compound	space group	system	theory	remark	result
reaction Ir(MeCp)(cod)* → Ir(cod)* + (MeCp)* on Ir(211) precovered with 7.7 NH per nm²	-	1.82 nm² cell, cod: 1,5-cyclooctadiene	optB88-vdW//rev-vdW-DF2	the same calculation in rev-vdW-DF2 missed its lab check on clean surfaces' barriers; any barrier to entering the layer is left out	energy of the transition state relative to the gas-phase reactant -0.13 eV
amorphous InGaO_x (In/Ga = 2/1)	-	H atom (neighbours In at 1.77 Å (which has 5 O); nearest O at 2.49 and 2.65 Å) at interstitial H (charge -1; as H on metal; nearest metals In at 1.8 Å, Ga at 2.5 Å, Ga at 2.8 Å, Ga at 2.9 Å and Ga at 3.0 Å)	HSE06 on r2SCAN geometries	such values missed their lab check, which had only other elements; a learned potential made the glass; usually not the lowest form at this charge; includes a lasting rearrangement of the glass	quadrupole coupling C_Q of ²H 0.056 MHz; field-gradient asymmetry η 0.11
hafnon (hafnium orthosilicate)	-	Ti substitutional on Hf neighboring a vacancy on the Hf sublattice (Ti_{Hf}–V_{Hf}), charge -1, spin 1/2, about C1 symmetry, nucleus: O with 1 Si at 1.58 Å and 1 Hf at 2.00 Å, 2.9 Å from the atom with the most spin	r2SCAN on HSE06 geometries	this charge is never the stable one; in a test radical the isotropic part was over 25% off the all-electron value	isotropic ¹⁷O hyperfine coupling a -7.88 MHz; axial ¹⁷O hyperfine coupling b (A∥ = a + 2b) -8.88 MHz
carbon (C)	Fd-3m	substitutional Be neighboring substitutional Ge (Be_{C}–Ge_{C}), q = -1, S = 1/2, approximately C_3v symmetry	HSE06	-	net spin on all the Be atoms 0.21 electrons; net spin on all the C atoms 0.52 electrons; net spin on all the Ge atoms 0.28 electrons
bare Cu(100) surface	-	C atom (bonded to H and 2 O) of intact adsorbed HCOOH, adsorbate coverage of 0.99 per nm²	RPBE ΔSCF on r2SCAN+rVV10 geometries	-	core-level C 1s binding energy (from the Fermi level, calibrated to one measured line) 287.44 eV
clean β-Si3N4(0001) surface	-	F atom (bonded to Si of the surface; F-surface Si 1.61 Å) of reacted MoF6 (split into F3Mo (on N) and 3 × F (on Si)), adsorbate coverage of 0.67 per nm²	PBEsol ΔSCF on r2SCAN+rVV10 geometries	its lab check passed, but had no case like this; the surface is metastable, as it has a lower form; other products may be lower	core-level F 1s binding energy (from the vacuum level of the adsorbate-free surface, calibrated to one measured line) 691.96 eV
SiCl2SiCl3 adsorbed on Si-terminated tetragonal WSi2(112) precovered with 4.8 N per nm²	-	1.24 nm² cell	rev-vdW-DF2	the surface itself rearranges; the layer rearranges into a lower form than its reference	shortest bond from adsorbate Si to surface Si 2.36 Å; longest Cl-Si bond length within the adsorbate 2.08 Å; Si-Si bond length within the adsorbate 2.36 Å
zinc-blende GaAs	F-43m	As on Ga's site next to interstitial H, net spin 0 μB at charge +1 and 1 μB at charge 0, in a metastable form at charge +1	HISS + one-dimensional multiphonon theory with HSE06 coupling	one charge is never the lowest (negative U); from an extrapolated curve; other routes probably dominate; such values missed their lab check badly, and real capture can be far faster	direct multiphonon capture cross-section at 300 K (electron capture at charge +1) 2.1e-23 cm²
the aqueous cleavage of the Mo-O bond of MoO2(OH)-OMoO2OH (a cluster model of MoO3) by oxalic acid	-	3 further explicit waters, etchant at 1 mol/L, a path on which the metal first binds the new group	ωB97M-V/C-PCM//B3LYP-D4	this method missed its lab check; includes the metal's uptake of water; the metal may hold too few waters; forms with a further bridge, which can be much lower, were left out	Gibbs energy of the reactant complex relative to the separated reactants (25 °C) 3.0 kJ/mol; Gibbs energy of the first transition state relative to the separated reactants (Mo-O forms, 25 °C) 13.0 kJ/mol; Gibbs energy of the first intermediate relative to the separated reactants (with the bond whole and a new group other than water on the metal, 25 °C) -36.9 kJ/mol; Gibbs energy of the second intermediate relative to the separated reactants (with the bond whole and a new group other than water on the metal, 25 °C) -45.3 kJ/mol; Gibbs energy of the third transition state relative to the separated reactants (Mo-O breaks, 25 °C) -13.1 kJ/mol; Gibbs energy of the product complex relative to the separated reactants (25 °C) -26.2 kJ/mol
the reaction BH3* → BH2* + H* on Rh(111) precovered with 1.9 acac per nm²	-	1.57 nm² cell, acac: acetylacetonate	r2SCAN+rVV10//rev-vdW-DF2	the same calculation in rev-vdW-DF2 missed its lab check on clean surfaces' barriers; the slab's lower magnetic state isn't used; the clean surface's cell may differ in width	energy of the transition state less that on the clean surface, both relative to the gas 0.14 eV
bare Ta(110)	-	surface Ta atom (bonded to H and 10 Ta, and to N of the adsorbate; 0.1 Å above the adsorbate-free surface's top heavy atom) beside the adsorbed product of the step N2H4 → NHNH2* + H* (N2H4 dissociates at a bond to H), coverage 0.81 per nm²	r2SCAN ΔSCF on r2SCAN+rVV10 geometries	the product may have lower forms	core-level Ta 4f7/2 binding energy (from the Fermi level, calibrated to one measured line) 22.13 eV; core-level Ta 4f7/2 binding-energy shift (relative to the substrate's own line) 0.57 eV; initial-state part of the Ta 4f7/2 shift (relative to the substrate's own line) 0.62 eV; final-state (screening) part of the Ta 4f7/2 shift (relative to the substrate's own line) -0.05 eV
a shorted capacitor of wurtzite Al0.67Sc0.33N (0001) between Ti-ended TiN(111) electrodes	-	8 cation planes thick, ordered alloy with zigzag chains of the rarer cation, rock-salt TiN strained to fit the film, abrupt single-domain model, with Ta in place of the metal of the electrode's first plane at its top interface, polarized away from the top interface	TASK on r2SCAN+rVV10 geometries	the same calculation in HSE06 missed its lab check; the electrode is strained by up to 5.6%; an electrode reconstructed	electron barrier (interface that the polarization points away from) 1.01 eV; electron barrier (interface that the polarization points toward) 2.08 eV; hole barrier (interface that the polarization points away from) 3.02 eV; hole barrier (interface that the polarization points toward) 1.95 eV
(2×1)-reconstructed Si0.25Ge0.75(001) surface terminated with hydrogen except at the reaction site	-	band of the symmetric Si-B stretch of BH2 bonded to two Si (one mode per cell) at the reacting site after the step B2H6(g) → BH3* + BH3(g) (at the two atoms of one dimer (bare Si and bare Si)), simulation cell of 2.5 nm²	r2SCAN+rVV10	not checked against measurements; the product may have lower forms	infrared intensity (per cell, field normal to the surface) 0.3 km/mol
amorphous In-Zn oxide (In:Zn = 2:1)	-	In atom (bonded to 6 O; to 5 O without the defect; 2.63 Å from the defect) at interstitial H (charge +1; as a hydroxyl; nearest metals In at 2.6 Å, In at 2.6 Å, In at 2.6 Å, In at 2.7 Å and Zn at 2.8 Å)	r2SCAN	such values missed their lab check, which had only other elements; a learned potential made the glass; includes a lasting rearrangement of the glass	quadrupole coupling C_Q of ¹¹⁵In 112 MHz; field-gradient asymmetry η 0.53
rutile stannic oxide	-	Mo substitutional on Sn (Mo_{Sn}), charge +1, spin 1/2, about D2h symmetry, nucleus: Mo with 6 O at 1.94 to 1.99 Å, part of the defect and with the most spin	HSE06	-	net spin on the atom (in its Voronoi cell) 0.831 electrons; net s spin on the atom (in its PAW sphere) 0.005 electrons; net d spin on the atom (in its PAW sphere) 0.773 electrons; net f spin on the atom (in its PAW sphere) 0.001 electrons
silicon-rich hydrogenated amorphous silicon nitride (SiN:H) with 13% H (modelled as Si52N56H16)	-	one H2 molecule, at one cell's bottleneck, in a ring of 9 Si and 5 N atoms, centred 1.3 Å from the nearest atom of the undisturbed glass, closest contact H to H 1.91 Å	r2SCAN+rVV10	not checked against measurements; the glass is a bond-switching model	barrier to permeation (highest point of the easiest path through the glass, relative to the free gas) 1.19 eV; barrier to diffusion (highest point of the easiest path through the glass, relative to the lowest site) 1.33 eV; zero-point correction to the barrier to permeation 0.15 eV
substrate-free ultrathin film of anatase-type TiO2 (parent space group I41/amd, (101) orientation, 6 cation layers)	-	p(2×1), clean surfaces, 1 Zr on Ti sites per 39 Å², dopants one cation layer below the surface	r2SCAN+rVV10	not checked against measurements	mean change on doping in the bond vectors of cation layer 1 (counted from the face near the dopants) 0.02 Å; mean change on doping in the bond vectors of cation layer 2 (counted from the face near the dopants) 0.09 Å; mean change on doping in the bond vectors of cation layer 3 (counted from the face near the dopants) 0.04 Å; mean change on doping in the bond vectors of cation layer 4 (counted from the face near the dopants) 0.02 Å; mean change on doping in the bond vectors of cation layer 5 (counted from the face near the dopants) 0.01 Å; mean change on doping in the bond vectors of cation layer 6 (counted from the face near the dopants) 0.00 Å
La/W co-substituted Pca2₁ Hf0.5Zr0.5O2 (La on 6.25% of cation sites, W on 3.12% of cation sites)	-	zero pressure, single Zr15Hf14La2WO64 SQS realization, uniform (no nucleation or domain walls) switching through the tetragonal phase	r2SCAN+rVV10	-	mean travel of the anions relative to the cations 0.556 Å; effective charge of an anion over its travel -1.96 e
O vacancy near the interface of SiO2 on both polar faces of 4H-SiC	-	5.2 Å into the amorphous SiO2 from interface 1, the Si face, (0001), of 4H-SiC against SiO2, total charge 0, reaction: Si-Si + NH3 → Si-NH2 + H-Si	HISS	one path at one site in one model; an end point may not be fully relaxed; the path dips below its start; the reactants have a lower arrangement; not checked against measurements	energy of the initial state relative to the neutral site alone and NH3 in the gas 0.23 eV
Ce-substituted perovskite BaZrO3 (1 Ce on Zr sites per 8 formula units)	-	sp. gr. R-3, zero applied stress, pseudo-cubic basis with c ≥ b ≥ a	r2SCAN+rVV10	not checked against measurements	lattice constant a 4.219 Å; lattice constant b 4.219 Å; lattice constant c 4.219 Å; volume per formula unit 75.08 Å³; mean bond angle at the anions that join octahedra 169.6 degrees; largest deviation of a cell angle from 90° 0.1 degrees
WC	P-6m2	Sn migration by the vacancy mechanism, on W's site, paired with a vacancy of W	RPBE on r2SCAN geometries	the same calculation in r2SCAN missed its lab check	activation energy of diffusion at a fixed vacancy concentration 3.17 eV
non-crystalline Si4O5N2	-	reaction Si-O + H2 → Si-H + H-O of one molecule with one Si-O bond, site selected as typical, Si–O distance 1.62 Å, first shell of 3 O and 1 N for the attacked Si and 2 Si for the leaving O, Si–O–Si = 124°	PBE0-D3(BJ) on r2SCAN+rVV10 geometries	barely checked against measurements; a learned potential made the glass; probably about 0.2 eV too low, to judge by coupled cluster on molecules; the attacked bond doesn't fully break	transition-state energy (relative to the free gas and the empty glass) 2.50 eV; activation barrier (from the molecule's lowest state beside the bond) 2.59 eV
hydroxylated α-Al2O3(0001) surface (15.3 bridging OH nm⁻²)	-	reaction O-H* + (O)2AlEt* → (O)3Al* + C2H6 (later ligand exchange; following O-H* + AlEt3 → O-AlEt2* + C2H6 and then O-H* + O-AlEt2* → (O)2AlEt* + C2H6; the grafted Al is bonded to two O and one OH of the surface), surface supercell of 1.37 nm²	r2SCAN+rVV10	-	Bader charge of the reacting O atom at the transition state -1.58 e; Bader charge of the reacting H atom at the transition state 0.45 e; Bader charge of the reacting Al atom at the transition state 2.55 e; Bader charge of the reacting C atom at the transition state -0.56 e
polar orthorhombic (Pca21) Hf0.5Zr0.5O2 with Lu on 6.25% of the cation sites and compensating vacancies on 1.56% of the O sites	-	film orientation (001), biaxial strain -2%, one Hf15Zr15Lu2O63 SQS, switching path: uniform, via tetragonal	PBEsol	not checked against measurements	switching barrier 42.0 meV per formula unit; energy of the reversed state relative to the start, with the dopants left in place 11.4 meV per formula unit; spontaneous polarization (half the charge switched along c) 55.4 μC/cm²